Simulation summary

optB86b-vdW on r2SCAN geometries gives Os_i diffusion in tetragonal tungsten disilicide [I4/mmm] (remark: not checked against measurements) an Em in the (001) plane of 2.69 eV and a migration barrier in all three dimensions of 2.98 eV.

ωB97M-V//ωB97X-D3(BJ) predicts that the ligand redistribution AlH(CH3)2(g) + SnCl4(g) → AlH(CH3)Cl(g) + Sn(CH3)Cl3(g) has a ratio of the Eckart tunneling-corrected to the uncorrected rate constant for the highest TS at 100 °C of 1, a ratio of the Eckart tunneling-corrected to the uncorrected rate constant for the highest TS at 200 °C of 1, a ratio of the Eckart tunneling-corrected to the uncorrected rate constant for the highest TS at 300 °C of 1 and a ratio of the Eckart tunneling-corrected to the uncorrected rate constant for the highest TS at 400 °C of 1.

r²SCAN predicts that an extra Co atom in amorphous Zn2SiO4 (charge +1, mean over cells' lowest sites) (remark: a learned potential made the glass; charge or spin leaves the guest in some cells) has a Bader partial charge of cobalt of 1.15 e and a net spin moment of 3 μB.

LAK ΔSCF on r2SCAN geometries gives a Ga atom (with a share of the trapped electrons; neighbours O at 1.83, 1.90 and 1.96 Å; nearest metal Ga at 2.41 Å; 2.01 Å from the defect) at an O vacancy (charge 0; the missing O was bonded to 3 Ga; nearest metals Ga at 1.6 Å, Ga at 2.0 Å, Ga at 2.1 Å, In at 3.3 Å and Ga at 3.4 Å) in amorphous In-Ga-O with In:Ga = 1:2 (remark: not checked against measurements; a learned potential made the glass; includes a lasting rearrangement of the glass) a core-electron binding energy shift ΔCEBE of Ga 2p from the Ga mean in the defect-free film of -0.81 eV.

HSE gives the Hf–vacancy complex (Hf_Al–v_N) in wurtzite aluminum nitride (charge 0, spin 1, about Cs symmetry, nucleus: Al with 3 N at 1.89 to 1.92 Å, 2.84 Å from the atom with the most spin) (remark: the isotropic part lacks core polarization) an aluminum-27 A-tensor principal value closest to zero of 72.3 MHz, a principal ²⁷Al hyperfine coupling of second-largest magnitude of 75.9 MHz and a ²⁷Al principal hyperfine constant Aii (largest in magnitude) of 98.4 MHz.

HSE06 ΔSCF on r2SCAN+rVV10 geometries gives a C atom (bonded to 3 H and N; one of 8 alike) of intact adsorbed Hf(NMe2)4 on clean bixbyite In2O3(111) surface (surface coverage 0.56 nm⁻²) (remark: its lab check passed, but had no case like this) a binding energy Eb of the carbon 1s level with respect to the vacuum level of the surface without adsorbates (calibrated to one measured line) of 290.84 eV.

r²SCAN predicts that an O atom (bonded to 1 Ga and 3 Zn; 3.74 Å from the defect) at interstitial H (charge -1; as a hydroxyl; nearest metals Zn at 2.4 Å, Zn at 2.5 Å, Zn at 2.5 Å, Zn at 2.6 Å and Ga at 2.8 Å) in amorphous Ga-Zn-O with Ga:Zn = 1:5 (remark: such values missed their lab check; a learned potential made the glass; metals trap two of the electrons, and in HSE06 such forms are almost never as stable as charge +1; includes a lasting rearrangement of the glass) has a ¹⁷O quadrupolar coupling constant C_Q of -1.89 MHz and a η (EFG) of 0.57.

GGA-PBEsol predicts that perovskite CaTiO3 with 1 Mg and 1 W both substituting for Ti per 8 formula units (most favorable arrangement found, cell and ions relaxed, space group P1, pseudo-cubic axes with a ≤ b ≤ c, monodomain fixed-strain response at 0 K) (remark: the same calculation in r2SCAN+rVV10 missed its lab check; a very soft mode makes the permittivity uncertain along one axis; functionals disagree over twofold along one direction; the cell is polar, so this may be a frozen ferroelectric's response; r2SCAN+rVV10 overestimates undoped CaTiO3's permittivity) has a smallest principal static dielectric constant εs,min of 109, a principal static dielectric constant ε2 (ε1 ≤ ε2 ≤ ε3) of 156 and a max. principal static k-value of 384.

r²SCAN predicts that an O atom (bonded to 2 In and 2 Zn; 2.49 Å from the defect) at an O vacancy with one H 2.6 Å away (charge -1; as H on metal; the missing O was bonded to 1 In, 1 Ga and 2 Zn; the metals nearest to the vacant site are Ga at 1.6 Å, In at 1.7 Å, Zn at 2.2 Å, Zn at 2.3 Å and Zn at 3.6 Å) in amorphous oxide with a metal composition of In:Ga:Zn = 2:1:1 (remark: such values missed their lab check; a learned potential made the glass; metals trap two of the electrons, and in HSE06 such forms are almost never as stable as charge +1) has a ¹⁷O quadrupolar coupling constant C_Q of 2.90 MHz and a η (EFG) of 0.77.

RPBE ΔSCF on r2SCAN+rVV10 geometries predicts that a surface Ti atom (bonded to H and 5 N; 0.1 Å below the adsorbate-free surface's top heavy atom) beside reacted SiH3Cl (split into SiH3 (on N and Ti) and Cl (on Ti)) on pristine TiN (100) facet (surface coverage 0.86 nm⁻²) (remark: its lab check passed, but had no case like this; other products may be lower) has a binding energy offset of the titanium 2p3/2 photoemission peak from the substrate's own peak of -0.06 eV.

HSE predicts that the As–vacancy complex (As_Ge–v_Ge) in germanium-I (experimental lattice parameters, q = -2, S = 1/2, approximately Cs symmetry) (remark: probably depends on the cell's size; sensitive to the k-mesh) has an integrated spin density summed over all As sites of 0.01 electrons and an integrated spin density summed over all Ge sites of 0.99 electrons.

rev-vdW-DF2//r2SCAN+rVV10 predicts that the ligand transfer F* + TiCl4 → Cl* + TiFCl3, which hands Cl to a top Zr atom (originally bonded to 6 F) on amorphous-phase ZrF4 (surface unit cell of 1.39 nm²) (remark: not checked against measurements; one site of one small amorphous model) has an E_ads before reaction (negative = bound) of -0.32 eV, a ΔE (separated reactants → separated products) of 0.07 eV, a reaction energy from the separated reactants to the adsorbed products, before desorption of -0.30 eV and a product desorption energy of 0.37 eV.

r2SCAN+rVV10 predicts that the band of the C-C stretch of CH bonded to two C and Co (mixed with the bend of CH bonded to two C and Co; the higher in wavenumber of 2 such; 2 modes per cell) at the reacting site after the step CoCp(CO)2 → Co(C5H5)(CO)* + CO* on adsorbate-free Ir(111) (1.0 nm² supercell) (remark: such values missed their lab check in r2SCAN+rVV10; the product may have lower forms) has an intensity-weighted band centre (harmonic) of 1372 cm-1 and a harmonic vibrational frequency upon H-to-D isotopic substitution of 1338 cm-1.

DFT-LDA predicts that layered hexagonal (held flat) AlN with Ga on 12.5% of the cation sites and La on 12.5% of the cation sites (stress-free, one quasi-random Al36Ga6La6N48 cell) (remark: not checked against measurements) has an a lattice parameter of 3.390 Å and a unit-cell parameter c of 4.417 Å.

r2SCAN on HSE06 geometries predicts that a Lu-on-Hf substitution (Lu_Hf) in monoclinic hafnia (spin-1 center in the +1 charge state, symmetry close to C1) (remark: a lower, rearranged state exists) has an integrated spin density summed over all Hf sites of -0.08 electrons, an integrated spin density summed over all Lu sites of 0.02 electrons and an integrated spin density summed over all O sites of 2.06 electrons.

r2SCAN with semicore states predicts that an O atom (bonded to 2 Ga and 1 Zn at 1.88 to 1.95 Å) in amorphous oxide with a metal composition of In:Ga:Zn = 1:2:1 (defect-free, melt-quenched sample 8) (remark: such values missed their lab check; a learned potential made the glass) has a ¹⁷O quadrupolar coupling constant C_Q of 4.16 MHz.